r²SCAN predicts that CuAg8 (space group C2/m, no. 12) (+3% biaxial strain in the (100) plane) has an average volume per atom of 17.3 A^3/atom.
PET-OMat-S (machine-learned potential) gives NbZr3N (space group Pm-3m, no. 221) an average volume per atom of 18.3 A^3/atom.